DFT results

interstitial oxygen near the interface between amorphous HfO₂ and the underlying amorphous In₂O₃, 1.7 Å into the amorphous HfO2 from interface 2, bonded to 2 In + 1 O at charge +2, bonded to 2 Hf + 1 In at charge -2 by HISS (remark: one site in one model; shallow levels aren't counted; includes a wider rearrangement of the stack; the defect moves or rebonds away from this site; its depth differs with its charge) => q(E_F = E_VBM), a-In₂O₃ 2 e, equilibrium charge state at E_F = E_C in a-In₂O₃ -2 e